Task: estimate the r2SCAN on r2SCAN+rVV10 geometries result for a surface O atom (bonded to H and Al, and to Si of the adsorbate; 0.1 Å below the adsorbate-free surface's top heavy atom) beside intact adsorbed SiCl2 on amorphous Al2O3 with a surface OH density of 7.2 nm⁻² (surface concentration Γ = 0.90 nm⁻²) (remark: one small patch, and a learned potential made the glass; the surface is metastable, as it has a lower form; at best metastable, as a reacted form is lower; a bond of the surface opens).
Answer: Bader charge of O (ground state) -1.51 e and Bader charge of O (with the core hole, counting its charge) -1.09 e

Task: estimate the r²SCAN result for a complex of substitutional Zr on the Si site and the H interstitial in low quartz (silicon(IV) oxide) (charge +1, atom: O with 1 H at 0.99 Å, 1 Si at 1.70 Å and 1 Zr at 2.13 Å, 1.0 Å from the defect).
Answer: Bader charge of O (ground state) -1.47 e and change in the Bader charge of O (from the perfect crystal) 0.15 e